Simulation summary

Calculations on the aqueous conversion of [Ta(SO4)2(OH)(H2O)3] (dodecahedral, singlet, ligand bound by 4 sulfuryl O) to [Ta(SO4)2(OH)(H2O)4] (pentagonal bipyramidal, singlet, ligand bound by 2 sulfuryl O) (balanced by liquid water; ligand, in any protonation state: sulfate) with PBE0-D3(BJ)/SMD//B3LYP-D4 with no outer waters (remark: not checked against measurements) yield a standard Gibbs energy change (ΔG°, 25 °C) of 2.2 kJ/mol.
Calculations on the aqueous conversion of [Zn(C7H6N2)(H2O)5]²⁺ (octahedral, singlet, ligand bound by 1 ring N, protonated at ring N) to [Zn(C7H6N2)(H2O)4]²⁺ (trigonal bipyramidal, singlet, ligand bound by 1 ring N, protonated at ring N) (balanced by liquid water; ligand, in any protonation state: benzimidazole) with ωB97M-V/SMD//B3LYP-D4 with no outer waters (remark: not checked against measurements) yield a standard Gibbs energy change (ΔG°, 25 °C) of 7.7 kJ/mol.
Calculations on the aqueous conversion of [Ti(C7H5O2)(OH)3(H2O)2] (distorted octahedral, singlet, ligand bound by 1 carboxyl O) to [Ti(C7H5O2)(OH)3(H2O)] (octahedral, singlet, ligand bound by 2 carboxyl O) (balanced by liquid water; ligand, in any protonation state: benzoate) with LC-ωPBE-D3(BJ)/SMD//B3LYP-D4 with no outer waters (remark: not checked against measurements) yield a standard Gibbs energy change (ΔG°, 25 °C) of -8.4 kJ/mol.
With LC-ωPBE-D3(BJ)/SMD//B3LYP-D4 with no outer waters, we obtain for the aqueous conversion of [Ni(NH2O)(H2O)5]⁺ (octahedral, triplet, ligand bound by 1 amine N) to [Ni(NH2OH)(OH)(H2O)4]⁺ (octahedral, triplet, ligand bound by 1 O on N, protonated at amine N) (balanced by liquid water; ligand, in any protonation state: hydroxylamine) (remark: not checked against measurements) a standard Gibbs energy change (ΔG°, 25 °C) of -3.3 kJ/mol.
Calculations on the aqueous conversion of [CoF2(H2O)4] (octahedral, quartet) to [CoF2(H2O)3] (trigonal bipyramidal, quartet) (balanced by liquid water) with r²SCAN-D4/SMD//B3LYP-D4 with no outer waters (remark: not checked against measurements) yield a standard Gibbs energy change (ΔG°, 25 °C) of 3.1 kJ/mol.
Calculations on the aqueous conversion of [Sc(HO2)(H2O)5]²⁺ (distorted pentagonal bipyramidal, singlet, ligand bound by 1 O and 1 OH, protonated at coordinated O) to [Sc(HO2)(H2O)7]²⁺ (dodecahedral, singlet, ligand bound by 1 O, protonated at O) (balanced by liquid water; ligand, in any protonation state: peroxide) with LC-ωPBE-D3(BJ)/SMD//B3LYP-D4 with no outer waters (remark: not checked against measurements) yield a standard Gibbs energy change (ΔG°, 25 °C) of 55.1 kJ/mol.
Calculations on the aqueous conversion of [Mg(C6H5O7)(H2O)3]⁻ (octahedral, singlet, ligand bound by 1 alcohol OH and 2 carboxyl O, protonated at coordinated alcohol O) to [Mg(C6H5O7)(H2O)4]⁻ (octahedral, singlet, ligand bound by 1 alcohol OH and 1 carboxyl O, protonated at coordinated alcohol O) (balanced by liquid water; ligand, in any protonation state: citrate) with ωB97M-V/SMD//B3LYP-D4 with no outer waters (remark: not checked against measurements) yield a standard Gibbs energy change (ΔG°, 25 °C) of 23.1 kJ/mol.
With r²SCAN-D4/SMD//B3LYP-D4 with no outer waters, we obtain for the aqueous conversion of [Sb(C5H7O2)(OH)2] (seesaw, singlet, ligand bound by 2 carbonyl O) to [Sb(C5H7O2)(OH)2(H2O)] (square pyramidal, singlet, ligand bound by 2 carbonyl O) (balanced by liquid water; ligand, in any protonation state: acetylacetonate) (remark: not checked against measurements) a standard Gibbs energy change (ΔG°, 25 °C) of 13.2 kJ/mol.
Calculations on the aqueous conversion of [Hf(C2H3O2)2(OH)2(H2O)2] (pentagonal bipyramidal, singlet, ligand bound by 3 carboxyl O) to [Hf(C2H3O2)2(OH)2(H2O)] (pentagonal bipyramidal, singlet, ligand bound by 4 carboxyl O) (balanced by liquid water; ligand, in any protonation state: acetate) with r²SCAN-D4/SMD//B3LYP-D4 with no outer waters (remark: not checked against measurements) yield a standard Gibbs energy change (ΔG°, 25 °C) of 5.8 kJ/mol.
Calculations on the aqueous conversion of [SnCl2(H2O)2] (seesaw, singlet) to [SnCl2(H2O)] (trigonal pyramidal, singlet) (H₂O(l) used to balance the equation) with LC-ωPBE-D3(BJ)/SMD//B3LYP-D4 with no outer waters (remark: not checked against measurements) yield a standard Gibbs energy change (ΔG°, 25 °C) of -5.4 kJ/mol.
Calculations on the aqueous conversion of [Cu(C2H3O2)(H2O)5]⁺ (octahedral, doublet, ligand bound by 1 carboxyl O) to [Cu(C2H3O2)(H2O)3]⁺ (square pyramidal, doublet, ligand bound by 2 carboxyl O) (balanced by liquid water; ligand, in any protonation state: acetate) with ωB97M-V/SMD//B3LYP-D4 with no outer waters (remark: not checked against measurements) yield a standard Gibbs energy change (ΔG°, 25 °C) of 4.7 kJ/mol.
With ωB97M-V/SMD//B3LYP-D4 with no outer waters, we obtain for the aqueous conversion of [Al(C6H13NO4)(OH)(H2O)4]²⁺ (octahedral, singlet, ligand bound by 1 carboxyl O, protonated at alcohol O ×2 and amine N) to [Al(C6H12NO4)(H2O)3]²⁺ (octahedral, singlet, ligand bound by 1 alcohol OH, 1 amine N and 1 carboxyl O, protonated at alcohol O and coordinated alcohol O) (balanced by liquid water; ligand, in any protonation state: bicinate) (remark: not checked against measurements) a standard Gibbs energy change (ΔG°, 25 °C) of -0.6 kJ/mol.
With ωB97M-V/SMD//B3LYP-D4 with no outer waters, we obtain for the aqueous conversion of [Ni(C6H15NO3)(H2O)2]²⁺ (octahedral, triplet, ligand bound by 3 alcohol OH and 1 amine N, protonated at coordinated alcohol O ×3) to [Ni(C6H15NO3)(H2O)4]²⁺ (octahedral, triplet, ligand bound by 1 alcohol OH and 1 amine N, protonated at alcohol O ×2 and coordinated alcohol O) (balanced by liquid water; ligand, in any protonation state: triethanolamine) (remark: not checked against measurements) a standard Gibbs energy change (ΔG°, 25 °C) of 36.9 kJ/mol.
Calculations on the aqueous conversion of [Fe(C6H4O2)(H2O)4]⁺ (octahedral, sextet, ligand bound by 2 phenolic O) to [Fe(C6H4O2)(H2O)3]⁺ (trigonal bipyramidal, sextet, ligand bound by 2 phenolic O) (balanced by liquid water; ligand, in any protonation state: catecholate) with PBE0-D3(BJ)/SMD//B3LYP-D4 with no outer waters (remark: not checked against measurements; a ligand is largely a radical, so the oxidation state is only formal) yield a standard Gibbs energy change (ΔG°, 25 °C) of 14.6 kJ/mol.
Calculations on the aqueous conversion of [Y(HO2)(H2O)6]²⁺ (distorted dodecahedral, singlet, ligand bound by 1 O and 1 OH, protonated at coordinated O) to [Y(HO2)(H2O)8]²⁺ (capped square antiprismatic, singlet, ligand bound by 1 O, protonated at O) (balanced by liquid water; ligand, in any protonation state: peroxide) with PBE0-D3(BJ)/SMD//B3LYP-D4 with no outer waters (remark: not checked against measurements) yield a standard Gibbs energy change (ΔG°, 25 °C) of 43.5 kJ/mol.
Calculations on the aqueous conversion of [Co(HO2)(O2)(H2O)4] (octahedral, quintet, ligand bound by 2 O, protonated at O) to [Co(HO2)(O2)(H2O)3] (trigonal bipyramidal, quintet, ligand bound by 2 O, protonated at O) (balanced by liquid water; ligand, in any protonation state: peroxide) with LC-ωPBE-D3(BJ)/SMD//B3LYP-D4 with no outer waters (remark: not checked against measurements; a ligand is largely a radical, so the oxidation state is only formal) yield a standard Gibbs energy change (ΔG°, 25 °C) of 6.4 kJ/mol.